Simulation summary

r2SCAN+rVV10 run on polar orthorhombic (Pca21) HfO2 with Y on 12.5% of the cation sites, Ti on 6.25% of the cation sites and compensating vacancies on 3.12% of the O sites, stress-free, one quasi-random Hf26Y4Ti2O62 cell (remark: the polar phase is strongly distorted) finished: average polar distortion amplitude per anion, measured from the fluorite positions = 0.212 Å
r2SCAN+rVV10 run on Pca2₁ Hf₀.₅Zr₀.₅O₂ with 6.25% Er on cation sites, compensated by vacancies on 1.56% of O sites, (111) thin film under -2% biaxial strain, one quasirandom Hf₁₅Zr₁₅Er₂O₆₃ supercell finished: average polar distortion amplitude per anion, measured from the fluorite positions = 0.279 Å